First-principles data

1. CsTlGeOS2 [C2/m, monoclinic]: r²SCAN+rVV10 Bader volume averaged over Cs sites 37.2 Å³, Bader volume averaged over Tl sites 31.6 Å³, Bader volume averaged over Ge sites 11.0 Å³, Bader volume averaged over O sites 17.2 Å³, Bader volume averaged over S sites 33.8 Å³
2. BaFe2AsP [I4mm, tetragonal]: r²SCAN Bader volume averaged over Ba sites 26.0 Å³, Bader volume averaged over Fe sites 12.8 Å³, Bader volume averaged over As sites 26.3 Å³, Bader volume averaged over P sites 24.2 Å³
3. CaCo3Si2 [P6/mmm]: r²SCAN Bader volume averaged over Ca sites 12.2 Å³, Bader volume averaged over Co sites 14.3 Å³, Bader volume averaged over Si sites 13.1 Å³
4. AgTiS2 [R-3m, rhombohedral]: r²SCAN Bader volume averaged over Ag sites 23.3 Å³, Bader volume averaged over Ti sites 9.0 Å³, Bader volume averaged over S sites 22.3 Å³
5. SnNb6S8 [P-3, trigonal]: r²SCAN Bader volume averaged over Sn sites 26.8 Å³, Bader volume averaged over Nb sites 13.3 Å³, Bader volume averaged over S sites 20.7 Å³
6. C13H13N5O6 [P-1, triclinic]: r²SCAN+rVV10 Bader volume averaged over C sites 9.5 Å³, Bader volume averaged over H sites 5.0 Å³, Bader volume averaged over O sites 16.3 Å³, Bader volume averaged over N sites 10.4 Å³
7. Mg2Pd2Sn [P4/mbm, tetragonal]: r²SCAN Bader volume averaged over Mg sites 5.8 Å³, Bader volume averaged over Pd sites 26.1 Å³, Bader volume averaged over Sn sites 25.5 Å³
8. YNiAl [Pnma, orthorhombic]: r²SCAN Bader volume averaged over Y sites 15.7 Å³, Bader volume averaged over Ni sites 24.5 Å³, Bader volume averaged over Al sites 13.8 Å³